Within isotropic Eliashberg theory in PBEsol, cubic BaAgH3 in Pm-3m is found to have a superconducting temperature by isotropic Eliashberg theory of 3.7 K.
hexagonal HfRh6Si4 in P-6m2 was studied in isotropic Eliashberg theory in PBEsol, where its superconducting temperature by isotropic Eliashberg theory equals 0.0 K.
Within isotropic Eliashberg theory in PBEsol, cubic PdPt7 in Fm-3m is found to have a superconducting temperature by isotropic Eliashberg theory of 0.6 K.
Lu3ScPb2Te2 in R3m was studied in isotropic Eliashberg theory in PBEsol, where its superconducting temperature by isotropic Eliashberg theory equals 0.0 K.
Within isotropic Eliashberg theory in PBEsol, orthorhombic Ra2AgAu in Amm2 is found to have a superconducting temperature by isotropic Eliashberg theory of 0.0 K.
ThBC in C2/m was studied in isotropic Eliashberg theory in PBEsol, where its superconducting temperature by isotropic Eliashberg theory equals 4.2 K.
Within isotropic Eliashberg theory in PBEsol, tetragonal CoPdBe2 in P4/mmm is found to have a superconducting temperature by isotropic Eliashberg theory of 0.0 K.
hexagonal SrCu in P6_3/mmc was studied in isotropic Eliashberg theory in PBEsol, where its superconducting temperature by isotropic Eliashberg theory equals 0.0 K.
CaPtH3 in Pm-3m was studied in isotropic Eliashberg theory in PBEsol, where its superconducting temperature by isotropic Eliashberg theory equals 0.0 K.
Within isotropic Eliashberg theory in PBEsol, cubic LiScIrSn in F-43m is found to have a superconducting temperature by isotropic Eliashberg theory of 0.2 K.
Within isotropic Eliashberg theory in PBEsol, tetragonal ThSnPo in I4/mmm is found to have a superconducting temperature by isotropic Eliashberg theory of 0.0 K.
Within isotropic Eliashberg theory in PBEsol, hexagonal Ti4PbC2Bi in P-6m2 is found to have a superconducting temperature by isotropic Eliashberg theory of 0.0 K.
tetragonal Nb3H in I-4m2 was studied in isotropic Eliashberg theory in PBEsol, where its superconducting temperature by isotropic Eliashberg theory equals 3.4 K.
Within isotropic Eliashberg theory in PBEsol, orthorhombic SrHg2 in Imma is found to have a superconducting temperature by isotropic Eliashberg theory of 0.5 K.
Within isotropic Eliashberg theory in PBEsol, cubic Pa3Te in Pm-3m is found to have a superconducting temperature by isotropic Eliashberg theory of 0.0 K.
rhombohedral ScZrBeAl3 in R-3m was studied in isotropic Eliashberg theory in PBEsol, where its superconducting temperature by isotropic Eliashberg theory equals 0.2 K.